{"compound": "monoclinic InGa3Bi", "space_group": "C2/m", "method": "r²SCAN", "interband contribution to ε_2 at 3 eV": 9.3, "interband contribution to ε_2 at 5 eV": 2.7}
{"compound": "orthorhombic Y3ScSi2", "space_group": "Immm", "method": "r²SCAN", "interband contribution to ε_2 at 3 eV": 9.7, "interband contribution to ε_2 at 5 eV": 8.8}
{"compound": "Li4CuZnGa2", "space_group": "P-4m2", "method": "r²SCAN", "interband contribution to ε_2 at 3 eV": 1.6, "interband contribution to ε_2 at 5 eV": 6.0}
{"compound": "hexagonal Y2Ni3Si", "space_group": "P63/mmc", "method": "r²SCAN", "interband contribution to ε_2 at 0.5 eV": 53, "interband contribution to ε_2 at 0.75 eV": 43, "interband contribution to ε_2 at 1 eV": 33, "interband contribution to ε_2 at 1.25 eV": 33, "interband contribution to ε_2 at 1.5 eV": 28, "interband contribution to ε_2 at 2 eV": 21}
{"compound": "LaAu2Ga3", "space_group": "P6/mmm", "method": "r²SCAN", "interband contribution to ε_2 at 0.5 eV": 59, "interband contribution to ε_2 at 0.75 eV": 38, "interband contribution to ε_2 at 1 eV": 26, "interband contribution to ε_2 at 1.25 eV": 24, "interband contribution to ε_2 at 1.5 eV": 33, "interband contribution to ε_2 at 2 eV": 19}
{"compound": "hexagonal CaCuGe", "space_group": "P-6m2", "method": "r²SCAN", "interband contribution to ε_2 at 0.5 eV": 10, "interband contribution to ε_2 at 0.75 eV": 20, "interband contribution to ε_2 at 1 eV": 12, "interband contribution to ε_2 at 1.25 eV": 1.9, "interband contribution to ε_2 at 1.5 eV": 1.1, "interband contribution to ε_2 at 2 eV": 12}
{"compound": "tetragonal NiRhPt", "space_group": "I4mm", "method": "r²SCAN", "interband contribution to ε_2 at 3 eV": 13, "interband contribution to ε_2 at 5 eV": 4.9}
{"compound": "orthorhombic YMgIr", "space_group": "Pnma", "method": "r²SCAN", "interband contribution to ε_2 at 0.5 eV": 42, "interband contribution to ε_2 at 0.75 eV": 31, "interband contribution to ε_2 at 1 eV": 32, "interband contribution to ε_2 at 1.25 eV": 30, "interband contribution to ε_2 at 1.5 eV": 32, "interband contribution to ε_2 at 2 eV": 21}
{"compound": "hexagonal Sc3Ir3Ge2Si", "space_group": "P-62m", "method": "r²SCAN", "interband contribution to ε_2 at 3 eV": 16, "interband contribution to ε_2 at 5 eV": 11}
{"compound": "Ba4PdAu3", "space_group": "Pmm2", "method": "r²SCAN", "interband contribution to ε_2 at 0.5 eV": 24, "interband contribution to ε_2 at 0.75 eV": 17, "interband contribution to ε_2 at 1 eV": 14, "interband contribution to ε_2 at 1.25 eV": 13, "interband contribution to ε_2 at 1.5 eV": 13, "interband contribution to ε_2 at 2 eV": 8.4}
{"compound": "Ca2ZnSb", "space_group": "Amm2", "method": "r2SCAN+rVV10", "interband contribution to ε_2 at 3 eV": 10, "interband contribution to ε_2 at 5 eV": 6.8}
{"compound": "tetragonal YRh2Ga2", "space_group": "I4/mmm", "method": "r²SCAN", "interband contribution to ε_2 at 3 eV": 7.9, "interband contribution to ε_2 at 5 eV": 6.7}
{"compound": "SrCa2Au6", "space_group": "Immm", "method": "r²SCAN", "interband contribution to ε_2 at 3 eV": 8.3, "interband contribution to ε_2 at 5 eV": 5.7}
{"compound": "tetragonal NbCo2Rh", "space_group": "P4/mmm", "method": "r²SCAN", "interband contribution to ε_2 at 0.5 eV": 26, "interband contribution to ε_2 at 0.75 eV": 19, "interband contribution to ε_2 at 1 eV": 17, "interband contribution to ε_2 at 1.25 eV": 26, "interband contribution to ε_2 at 1.5 eV": 37, "interband contribution to ε_2 at 2 eV": 51}
{"compound": "TiIrP", "space_group": "Pnma", "method": "r²SCAN", "interband contribution to ε_2 at 0.5 eV": 44, "interband contribution to ε_2 at 0.75 eV": 23, "interband contribution to ε_2 at 1 eV": 23, "interband contribution to ε_2 at 1.25 eV": 29, "interband contribution to ε_2 at 1.5 eV": 36, "interband contribution to ε_2 at 2 eV": 26}
{"compound": "Zr3Cu3C", "space_group": "Fd-3m", "method": "r²SCAN", "interband contribution to ε_2 at 0.5 eV": 86, "interband contribution to ε_2 at 0.75 eV": 59, "interband contribution to ε_2 at 1 eV": 46, "interband contribution to ε_2 at 1.25 eV": 29, "interband contribution to ε_2 at 1.5 eV": 24, "interband contribution to ε_2 at 2 eV": 19}